According to r2SCANh, Rb2Zn3(SeO3)4 [P21/c] (on the r2SCAN structure) has a calculated smallest direct band-gap energy E_g,dir of 5.44 eV.
According to r2SCAN0, K2Au2SnS4 [P-1] has a calculated E_gap of 3.7 eV. In experiments on it, the band gap is 2.75 eV (triclinic).